DFT results

Calculations on a Fe–Sc defect pair (FeGa–ScGa) in GaN (charge +1, spin 2, about C1 symmetry, nucleus: Ga with 4 N at 1.93 to 2.00 Å, 3.18 Å from the atom with the most spin) with PBEsol on HSE06 geometries (remark: the isotropic part lacks core polarization) yield an isotropic ⁶⁹Ga hyperfine coupling a of 17.0 MHz and an axial ⁶⁹Ga hyperfine coupling b (A∥ = a + 2b) of 1.90 MHz.